Calculated properties

| formula | case | functional | remark | ground-state QTAIM charge of Ge [e] | final-state Bader charge of Ge, including the core-hole charge [e] |
|---|---|---|---|---|---|
| bare Ge(100) slab with p(2×2) dimer buckling | surface Ge atom (bonded to 3 Ge, and to C of the adsorbate; 0.5 Å below the adsorbate-free surface's top heavy atom) beside the adsorbed product of the step MgCp2 → Mg(C5H5)* + C5H5*, at a coverage of 0.78/nm² | r²SCAN on r²SCAN+rVV10 geometries | the product may have lower forms | 0.27 | -0.01 |
| Si0.5Ge0.5(100)-(2×1) with the dangling bond of every dimer atom saturated by one H | surface Ge atom (bonded to H and 2 Ge, and to In of the adsorbate; 0.1 Å above the adsorbate-free surface's top heavy atom) beside reacted InCl3 (inserted into a surface Ge-Si bond), at a coverage of 0.82/nm² | r²SCAN on r²SCAN+rVV10 geometries | one random arrangement of the alloy; other products may be lower | 0.18 | -0.07 |